Relaxed structures from a DFT study of Mg substituting for Si at the (113) twin boundary in C54 TiSi2

They can include metastable forms and reference structures, such as a clean host or a free molecule. Learned potentials proposed many of the starting structures, and made any amorphous part.

A bicrystal and its third vector (MgSi95Ti48), relaxed in r2SCAN:
144
Lattice="9.5151 0 -0.0077 3.6002 7.5218 0.0005 -0.023 0.0128 28.5713" pbc="T T T"
Si 4.847 6.027 0.62
Si 9.608 6.028 0.614
Si 2.335 2.709 0.797
Si 7.092 2.709 0.799
Si 7.172 7.114 0.99
Si 11.928 7.114 0.983
Ti 4.738 3.606 1.321
Ti 9.496 3.606 1.311
Ti 1.093 0.757 1.961
Ti 5.851 0.755 1.961
Si 2.356 4.862 2.132
Si 7.113 4.862 2.132
Si 3.529 1.892 2.764
Si 8.286 1.893 2.766
Si 4.795 5.923 3.017
Si 9.553 5.921 3.011
Si 5.929 3.07 3.509
Si 10.686 3.071 3.5
Ti 11.902 7.05 3.663
Ti 7.145 7.05 3.669
Ti 3.534 4.158 4.306
Ti 8.291 4.158 4.309
Si 1.133 0.718 4.495
Si 5.891 0.715 4.496
Si 5.935 5.319 5.128
Si 10.691 5.317 5.119
Si 3.578 1.81 5.27
Si 8.337 1.811 5.275
Si 3.6 6.428 5.841
Si 8.357 6.427 5.845
Ti 5.94 2.953 6.049
Ti 10.698 2.953 6.041
Ti 7.112 0.049 6.634
Ti 2.354 0.053 6.634
Si 3.54 4.115 6.848
Si 8.304 4.111 6.854
Si 4.71 1.198 7.421
Si 9.47 1.203 7.426
Si 5.985 5.218 7.621
Si 10.742 5.212 7.619
Si 2.406 2.318 8.178
Si 7.164 2.311 8.176
Ti 3.578 6.371 8.38
Ti 8.34 6.367 8.392
Ti 4.766 3.447 8.981
Ti 9.52 3.452 8.994
Si 2.333 0.011 9.179
Si 10.693 7.522 9.179
Si 2.366 4.62 9.803
Si 7.126 4.615 9.803
Si 4.789 1.083 9.942
Si 9.555 1.081 9.953
Si 4.801 5.739 10.487
Si 9.567 5.726 10.526
Ti 2.356 2.266 10.716
Ti 7.124 2.271 10.706
Ti 7.161 6.825 11.329
Ti 11.906 6.835 11.326
Si 4.734 3.433 11.539
Si 9.495 3.462 11.566
Si 5.962 0.482 12.092
Si 1.206 0.472 12.214
Si 2.513 4.436 12.442
Si 7.28 4.42 12.461
Si 3.704 1.524 12.628
Si 8.47 1.531 12.648
Ti 4.801 5.578 12.96
Ti 9.53 5.691 13.075
Ti 10.697 2.712 13.726
Ti 5.94 2.626 13.785
Si 7.123 6.63 13.783
Si 12.034 6.583 13.791
Si 8.181 1.507 14.92
Si 3.582 1.554 14.91
Mg 1.184 0.146 15.088
Si 10.722 4.832 15.123
Si 5.976 4.879 15.083
Si 5.917 0.461 15.308
Ti 8.317 3.948 15.625
Ti 3.588 4.001 15.576
Ti 7.328 6.766 16.288
Ti 11.847 6.785 16.303
Si 10.685 2.648 16.384
Si 5.955 2.711 16.433
Si 9.555 5.623 17.104
Si 4.78 5.712 17.053
Si 3.497 1.598 17.315
Si 8.315 1.617 17.312
Si 2.37 4.458 17.795
Si 7.14 4.476 17.823
Ti 1.169 0.504 18.034
Ti 5.927 0.493 17.978
Ti 4.774 3.39 18.604
Ti 9.544 3.379 18.611
Si 7.188 6.818 18.816
Si 11.935 6.818 18.821
Si 2.382 2.235 19.439
Si 7.14 2.223 19.426
Si 4.735 5.738 19.571
Si 9.493 5.722 19.593
Si 4.714 1.12 20.152
Si 9.468 1.116 20.16
Ti 2.377 4.588 20.361
Ti 7.13 4.587 20.364
Ti 5.957 7.494 20.943
Ti 10.714 7.492 20.948
Si 4.77 3.428 21.158
Si 9.531 3.429 21.159
Si 3.605 6.344 21.738
Si 8.357 6.343 21.74
Si 2.327 2.331 21.937
Si 7.087 2.331 21.933
Si 5.906 5.227 22.488
Si 10.667 5.229 22.484
Ti 4.733 1.175 22.699
Ti 9.489 1.175 22.699
Ti 3.551 4.091 23.307
Ti 8.308 4.09 23.31
Si 2.383 0.015 23.493
Si 7.138 0.015 23.488
Si 5.95 2.924 24.114
Si 10.707 2.925 24.111
Si 3.524 6.458 24.255
Si 8.283 6.458 24.255
Si 3.506 1.821 24.829
Si 8.263 1.822 24.833
Ti 5.953 5.271 25.025
Ti 10.71 5.272 25.019
Ti 1.152 0.721 25.638
Ti 5.909 0.721 25.639
Si 3.567 4.083 25.878
Si 8.324 4.084 25.881
Si 7.106 7.08 26.42
Si 11.864 7.079 26.414
Si 5.8 3.131 26.782
Si 10.556 3.13 26.776
Si 4.595 6.007 26.93
Si 9.352 6.008 26.924
Ti 3.546 1.886 27.365
Ti 8.303 1.886 27.366
Si 1.135 0.937 28.071
Si 5.892 0.937 28.072
Ti 2.35 4.939 28.069
Ti 7.106 4.939 28.071
